Computed values

reaction Al(N(CH3)2)2(acac)* → Al(N(CH3)2)2* + acac* on Al-terminated NiAl(100), acac: acetylacetonate by harmonic transition-state theory on RPBE//rev-vdW-DF2 (remark: DFT didn't follow the whole path) -> 200 °C forward rate constant, log10(k/s⁻¹) 4.6, 300 °C forward rate constant, log10(k/s⁻¹) 6.1, 400 °C forward rate constant, log10(k/s⁻¹) 7.2, log10 of the site-normalized backward rate constant in s⁻¹ at unit coverages, 300 °C 5.6, log10 of the reactive sticking coefficient at 300 °C -1.8
the reaction MoF6* + H* → MoF5* + HF* on Mo/Si-terminated tetragonal MoSi2(110) by harmonic transition-state theory on rev-vdW-DF2 (remark: this method missed its lab check on barriers; the saddle is only one stage's, and another may be higher; a lower path, on which other bonds change too, may exist; DFT didn't follow the whole path; the saddle is mainly another motion than the bond's breaking) -> log10 of the site-normalized forward rate constant in s⁻¹ at unit coverages, 200 °C -1.5, log10 of the site-normalized forward rate constant in s⁻¹ at unit coverages, 300 °C 1.3, log10 of the site-normalized forward rate constant in s⁻¹ at unit coverages, 400 °C 3.2, log10 of the site-normalized backward rate constant in s⁻¹ at unit coverages, 300 °C -5.2